Crystal & Symmetry & System & Functional & Remark & Result \\
\hline
monoclinic ZrO2 & P21/c & Co on Zr's site, net spin 5 μB at charge 0 and 4 μB at charge -1 & HISS & such values missed their lab check & Franck–Condon relaxation energy in charge state 0 after a vertical transition from charge state -1 1.43 eV; HR factor, q = 0, starting at the q = -1 geometry 38; effective harmonic phonon energy of the q = 0 potential energy curve in the 0/-1 configuration coordinate diagram 33 meV; Franck–Condon relaxation energy in charge state -1 after a vertical transition from charge state 0 1.47 eV; HR factor, q = -1, starting at the q = 0 geometry 38; effective harmonic phonon energy of the q = -1 potential energy curve in the 0/-1 configuration coordinate diagram 34 meV \\
gas-phase dissociative electron attachment e⁻ + GeF4(NMe3) → GeF3(NMe3) + F⁻ & - & - & PBE0-D3(BJ)//ωB97X-D3(BJ) & not checked against measurements & thermochemical reaction threshold ΔE(0 K) 1.84 eV \\
CuAu3 & No. 221 & (110) surface orientation, in-plane transport direction orthogonal to [001], no grain boundaries, purely diffuse surface scattering & r2SCAN + a Boltzmann size-effect model & not checked against measurements; its bulk resistivity comes from a calculation that missed its lab check & ρ(295 K) of a square wire, w = h = 5 nm 24.0 uOhm cm; ρ(295 K) of a square wire, w = h = 10 nm 14.7 uOhm cm; ρ(295 K) of a square wire, w = h = 20 nm 9.92 uOhm cm \\
α-Al2O3 & No. 167 & C on the O site, q = +2, point group C1 & PBEsol at r2SCAN's lattice & - & average distance between the defect C atom and 2 neighboring O atoms 1.550 Å \\
Ir(111)-(2×2)-O (θ = 1/4, fcc sites) & - & I atom (bonded to Hf, and to 2 Ir of the surface; one of 2 alike) of intact adsorbed HfI4, surface coverage 0.98 nm⁻² & PBEsol ΔSCF on r2SCAN+rVV10 geometries & its lab check passed, but had no case like this; partly dissociated, with a bond stretched by over 18%; at best metastable, as a reacted form is lower; a bond of the surface opens & I 3d5/2 binding energy (referenced to the Fermi level, calibrated to one measured line) 619.51 eV \\
intermediate in the aqueous cleavage of the Ga-As bond of Ga(OH)2(H2O)-AsH2 (a cluster model of GaAs) by water & - & no further explicit waters, etchant at 1 mol/L, hydrolysis; at this point: with the bond whole and no new group other than water on the metal & ωB97M-V/SMD//B3LYP-D4 & - & Wiberg bond index (WBI) for the Ga-As bond to the departing group 0.63; IAO atomic charge at the Ga centre 1.22 e; IAO charge on the leaving As 0.37 e \\
monoclinic P21/c phase of Hf0.5Zr0.5O2 with 3.12 cat.% Ca, a compensating O-vacancy site fraction of 1.56% and an uncompensated one of 1.56% & - & stress-free, Zr16Hf15CaO62 SQS supercell, one configuration & HSE06 on r2SCAN+rVV10 geometries & not checked against measurements & relative energy with respect to the ferroelectric Pca2_1 phase -51.7 meV per formula unit \\
Ru(0001), with a quarter layer of O in hcp hollows (2×2) & - & Cl atom (bonded to 3 Ru of the surface) of reacted SiMe2Cl2 (split into C2H6ClSi (on O and Ru) and Cl (on Ru)), coverage 0.99 per nm² & r2SCAN ΔSCF on r2SCAN+rVV10 geometries & its lab check passed, but had no case like this; other products may be lower & Cl 2p3/2 binding energy (referenced to the Fermi level, calibrated to one measured line) 198.54 eV \\
the second transition state in the aqueous cleavage of the Si-N bond of Si(OH)3-N(SiH3)2 (a cluster model of silicon nitride) by HF with H3PO4 & - & 3 further explicit waters, etchant at 1 mol/L, its parts already together, associative path; at this point: 2 H transfers & B3LYP-D4/C-PCM & - & silicon–nitrogen separation along the bond to the leaving group 1.753 Å; magnitude of the imaginary vibrational frequency 580 cm⁻¹ \\
hydroxylated m-HfO2(-111) with 2.3 terminal and 2.3 bridging OH groups per nm² & - & band of the O-H stretch of hydrogen-bonded OH bonded to two Hf (one mode per cell) at the reacting site after the step O-H* + SiMe3(NMe2) → O-SiMe3* + HNMe2, 1.3 nm² supercell & DFT (PBEsol) & not checked against measurements; the product may have lower forms; rough, from few k-points & in-plane IR intensity per cell (x + y) 2300 km/mol \\
the gas-phase abstraction SiBr4 + H → SiBr3 + HBr & - & - & PW6B95-D3(BJ)//ωB97X-D3(BJ) & - & heat of reaction ΔH at 298 K -1.1 kJ/mol \\
C40 VSi2 & P6222 & (10-10) top surface, current in that plane and perpendicular to [-12-10], single crystal with fully diffuse surfaces & r2SCAN + a Boltzmann size-effect model & not checked against measurements; its bulk resistivity comes from a calculation that missed its lab check & thin-film resistivity at 295 K and 5 nm thickness 41.9 uOhm cm; thin-film resistivity at 295 K and 10 nm thickness 37.4 uOhm cm; thin-film resistivity at 295 K and 20 nm thickness 35.3 uOhm cm \\
amorphous oxide with a metal composition of In:Ga:Zn = 4:1:1 & - & O atom (neighbours In at 2.05 Å (which has 5 O), In at 2.11 Å (6 O), In at 2.22 Å (6 O)), sample 2, generated by quenching, no defect introduced, smeared by 1 eV, energy axis anchored to the peak position measured for ZnO & r2SCAN with a full core hole & such values missed their lab check; a learned potential made the glass & onset energy of the oxygen K-edge NEXAFS spectrum at the 0.25 Mb level 530.79 eV; centre of gravity of the oxygen K-edge X-ray absorption spectrum over 528–548 eV 538.19 eV; energy position of peak 1 of 3 in the O K-edge X-ray absorption near-edge structure 533.0 eV; O K-edge photoabsorption peak location (no. 2 of 3) 539.1 eV; position of the 3rd of 3 oxygen K-edge X-ray absorption peaks 547.1 eV \\
amorphous SiO2 surface with 4.1 OH groups per nm² & - & band of the bend of OH bonded to Si (mixed with the Si-O stretch of OH bonded to Si; motion of the slab's own bonds; the 3rd highest in wavenumber of 3 such; one mode per cell) at the reacting site before the step O-H* + Si(nPr)(OMe)3 → O-Si(nPr)(OMe)2* + MeOH, 1.5 nm² supercell & rev-vdW-DF2 & not checked against measurements; one small patch, and a learned potential made the glass; less sure, as it couples to atoms that were held & per-cell infrared absorption intensity for light polarized normal to the surface 22 km/mol \\
Co + Nb system (two neutral atoms in free space) & - & ΔE = E_pair − ΣE_atom, lowest electronic state identified & scalar-relativistic LDA & not checked against measurements & pair interaction energy at an interatomic distance of 0.6 Å 977.1 eV; pair interaction energy at an interatomic distance of 0.7 Å 525.2 eV; pair interaction energy at an interatomic distance of 0.8 Å 288.3 eV; pair interaction energy at an interatomic distance of 0.9 Å 163.5 eV; pair interaction energy at an interatomic distance of 1 Å 94.31 eV; pair interaction energy at an interatomic distance of 1.1 Å 53.58 eV \\
CHCHCCHCHC* dissociation into CCHCHCCHC* and H* on the Si-terminated C49-TiSi2(021) surface (a < c < b) & - & - & optB88-vdW//rev-vdW-DF2 & the same calculation in rev-vdW-DF2 missed its lab check; the surface itself rearranges & forward activation barrier from the adsorbed reactant 0.90 eV \\
O-site N dopant in amorphous InGaZnO (In/Ga/Zn = 3/2/1) & - & original O coordination: 1 Ga at 1.88 Å, 1 Zn at 1.98 Å, 2 In at 2.36 and 2.58 Å, electron chemical potential at the CBM, referred to half a molecule each of N2 and O2 & HISS & a learned potential made the glass; not checked against measurements, and a related check on crystals missed; one site in one model & E^f (q = +1) 5.84 eV; E^f (q = -1) 3.04 eV \\
amorphous In-Ga-O with In:Ga = 1:1 & - & O atom (bonded to 3 In and 1 Ga; 3.99 Å from the defect) at an O vacancy (charge 0; the missing O was bonded to 1 In and 2 Ga; nearest metals Ga at 1.7 Å, Ga at 1.7 Å, In at 2.5 Å, In at 2.9 Å and Ga at 3.2 Å) & r2SCAN meta-GGA & not checked against measurements; a learned potential made the glass; with the core hole its sign may differ & O 1s binding energy shift in the initial-state approximation, relative to the O mean in the pristine film 0.09 eV; initial-state O 1s core-level binding energy shift relative to the same atom in the defect-free structure -0.10 eV \\
pristine free-standing hexagonal SiO2 bilayer with one S atom on it & - & transition-state structure for through-plane transport & r2SCAN+rVV10 & - & harmonic frequency of the adsorbate's highest mode (frozen substrate) 211 cm⁻¹; 2nd highest harmonic wavenumber of the guest with the sheet frozen 206 cm⁻¹ \\
Ge & - & H at an interstitial site & r2SCAN meta-GGA & - & Bader charge on H for defect charge state q = +1 -0.41 e; Bader charge on H for defect charge state q = -1 -0.42 e \\
atomic F adsorbed on hydroxylated anatase TiO2(001), with 4.7 terminal OH per nm² & - & coverage of 0.78 nm⁻² & r2SCAN+rVV10 & the real surface's reconstruction is left out & total Bader charge summed over the adsorbate atoms, net of nuclear charge -0.74 e; shift in the local vacuum level above the surface upon adsorption 0.03 eV; unsigned net spin moment of the adsorbate by Hirshfeld population analysis 0.00 μ_B \\
amorphous In-Ga-Zn oxide (In:Ga:Zn = 10:1:1) & - & In atom (neighbours O at 2.12, 2.12, 2.14, 2.18 and 2.53 Å; H at 2.23 Å; nearest metal In at 3.37 Å; 2.23 Å from the defect) at interstitial H (charge 0; as H on metal; nearest metals Zn at 1.7 Å, In at 2.2 Å, In at 2.8 Å, In at 3.0 Å and Ga at 3.2 Å) & HSE06 on r2SCAN geometries & a learned potential made the glass; the structure isn't a minimum in HSE06; this form is never the stable one in HSE06 & s contribution to the local spin moment in the PAW sphere -0.006 electrons; p spin population ρ_p inside the atom's PAW sphere -0.001 electrons; d contribution to the atomic spin moment inside the PAW sphere 0.006 electrons \\
substitutional Os on the Mo site in freestanding 2H-MoTe2 monolayer & - & - & r2SCAN+rVV10 & - & q at E_F = E_VBM + E_g/2 0.00 e \\
SiH3OH_ads → SiH3_ads + OH_ads step on the Ru/Si-terminated surface of CsCl-type RuSi(110) & - & - & r2SCAN+rVV10//rev-vdW-DF2 & not checked against measurements & reaction energy relative to isolated adsorbed species, without coadsorbate interactions 0.80 eV \\